{"compound": "gaseous SiCl2(py)⁻", "system": "doublet, anion of: dichloro(pyridine)silicon", "method": "ωB97X-D3(BJ)", "stockholder (Hirshfeld) charge on Si [e]": 0.03, "partial charge per Cl atom (Hirshfeld) [e]": -0.30, "Hirshfeld charge on the pyridine ligand [e]": -0.43, "Hirshfeld ρs(Si)": 0.03, "spin population (Hirshfeld) of each chlorine atom": 0.01, "Hirshfeld spin population on the pyridine ligand": 0.96}
{"compound": "SnOI⁻ + I dissociation channel of electron attachment to an isolated SnOI2 molecule", "method": "PBE0-D3(BJ)//ωB97X-D3(BJ)", "remark": "not checked against measurements", "thermodynamic threshold energy at 0 K [eV]": -1.39}
{"compound": "InGaZnO4 quenched into the amorphous state at 3 K ps⁻¹", "system": "O atom (neighbours Ga at 1.84 Å (which has 4 O), Zn at 1.99 Å (4 O), Zn at 2.07 Å (5 O), Zn at 2.31 Å (5 O); 2.62 Å from the defect) at interstitial H (charge 0; as H on metal; nearest metals Zn at 1.7 Å, Ga at 2.1 Å, Ga at 2.6 Å, In at 2.9 Å and In at 3.3 Å)", "method": "r2SCAN", "remark": "a learned potential made the glass; the structure isn't a minimum in HSE06; this form is never the stable one in HSE06", "¹⁷O isotropic hfcc [MHz]": -26.7, "smallest-magnitude principal value of the ¹⁷O hyperfine tensor [MHz]": -10.1, "principal ¹⁷O hyperfine coupling constant of intermediate magnitude [MHz]": -10.5, "oxygen-17 principal hyperfine parameter A of largest magnitude [MHz]": -59.5}
{"compound": "CSi", "space_group": "P6_3mc, No. 186", "system": "H interstitial at the C-core 90° basal Shockley partial dislocation, 4H polytype, Burgers vector 1/3⟨1-100⟩, line along ⟨11-20⟩, glide plane (0001), core structure: glide set, with the single-period reconstruction, one defect per 12.3 Å of line", "method": "dielectric-dependent r2SCAN hybrid on r2SCAN geometries", "remark": "the same calculation in r2SCAN missed its lab check in Si; the clean core has a lower form, which was corrected for", "binding energy to the dislocation (positive = attractive) for a mid-gap Fermi level, charge state 0 at the core and +1 in the bulk [eV]": 2.28}
{"compound": "reaction RuCp2* → Ru(Cp)* + (Cp)* on Ru(10-15)", "method": "harmonic transition-state theory on rev-vdW-DF2", "remark": "this method missed its lab check on barriers; DFT didn't follow the whole path", "lg(k_fwd/s⁻¹) at 200 °C": 11.4, "lg(k_fwd/s⁻¹) at 300 °C": 11.5, "lg(k_fwd/s⁻¹) at 400 °C": 11.6, "log10(k_rev/s⁻¹) at 300 °C, per site at unit coverages": -3.1, "base-10 logarithm of the reactive sticking coefficient at 300 °C": 0.0}
{"compound": "oxygen vacancy in amorphous In–Zn–O (In:Zn = 1:3)", "system": "153-atom sample no. 4", "method": "HISS", "remark": "a learned potential made the glass; not checked against measurements", "+2/0 transition level depth below the conduction band edge, from the global-minimum site of each charge state [eV]": 0.04}
{"compound": "gas-phase reaction Al(N(CH3)2)(CH3)2 → AlH(CH3)2 + CH3NCH2", "method": "PBE0-D3(BJ)", "remark": "the same calculation in ωB97M-V missed its lab check on main-group barriers; the saddle lies below the separated products", "activation enthalpy of an individual reaction step at 298 K [kJ mol⁻¹]": 158.0, "single-step activation entropy at 298 K and 1 bar [J/(mol K)]": -3}
{"compound": "(101)-oriented α-cristobalite SiO2 with a single-silanol surface concentration of 4.9 × 10¹⁴ cm⁻²", "system": "C atom (in C2H6NSi; bonded to 3 H and N) of the adsorbed product of the step O-SiH(NMe2)2* → O-SiH(NMeCH2)* + HNMe2 (earlier: SiH(NMe2)3 binds at O-H and loses NMe2 as HNMe2), coverage 0.61 per nm²", "method": "r2SCAN on r2SCAN+rVV10 geometries", "remark": "the product may have lower forms", "net Bader charge of the carbon atom in the ground state [e]": 0.41, "Q_Bader of C (final state, incl. core-hole charge) [e]": -0.73, "adsorbate Bader electron gain in the core-hole state (overstates charge transfer)": 0.09}
{"compound": "gaseous LaCl2⁺", "system": "singlet, cation of: lanthanum dichloride", "method": "ωB97X-D3(BJ)", "ZPE correction [eV]": 0.055}
{"compound": "Sc-doped m-Hf0.5Zr0.5O2 (P21/c), 6.25 cat% Sc, with 1.56% compensating O vacancies", "system": "stress-free, one quasi-random Hf15Zr15Sc2O63 cell", "method": "r2SCAN+rVV10", "εr^S (static, mean)": 18.2, "ε_min^S (static, smallest principal value)": 15.3, "median principal value of the static relative permittivity tensor, constant strain": 19.0, "highest principal static k value at fixed strain": 20.3}
{"compound": "tetragonal (P42/nmc) HfO2 with Sc on 12.5% of the cation sites and compensating vacancies on 3.12% of the O sites", "system": "clamped to the polar phase's (111) plane at -2% biaxial strain, in its own lowest orientation, one quasi-random Hf28Sc4O62 cell", "method": "PBEsol", "remark": "not checked against measurements; the tetragonal cell is distorted, and is tetragonal only on average", "min(apc, bpc, cpc) [angstrom]": 5.045, "intermediate edge length of the pseudocubic cell [angstrom]": 5.049, "long-axis lattice parameter of the pseudocubic cell [angstrom]": 5.121}
{"compound": "amorphous phase of In-Ga-Zn-O with 10:1:1 cation stoichiometry", "system": "O atom (bonded to 3 In; 3.46 Å from the defect) at an O vacancy holding one H (charge +1; as H on metal; the missing O was bonded to 3 In and 1 Zn; nearest metals In at 2.1 Å, In at 2.2 Å, Zn at 2.4 Å, In at 2.8 Å and In at 3.4 Å)", "method": "r2SCAN", "remark": "not checked against measurements; a learned potential made the glass; without the cell's charged background, about 0.2 eV higher per unit of positive charge; with the core hole its sign may differ", "initial-state chemical shift of the O 1s binding energy from its mean in the defect-free film [eV]": 0.27, "O 1s binding energy shift without final-state effects, relative to the same atom in the absence of the defect [eV]": 0.26}